vacuum-separated HfO2 (111) slab containing 5 cation planes and constructed from the non-centrosymmetric orthorhombic structure (space group Pca2_1), top and bottom surfaces each with 3 adsorbed NH3 per 45 Å² cell, polar direction c
functional: one-shot HSE06 on r2SCAN+rVV10 orbitals and geometries
remark: not checked against measurements; sensitive to the arrangement of H
ionisation energy minus that of the adsorbate-free film (taken from the bulk valence band edge, mean of both sides): -2.78 eV